Sc4As3Se (Cmmm); DFT (PBEsol); ΔE_f -1.53 eV atom⁻¹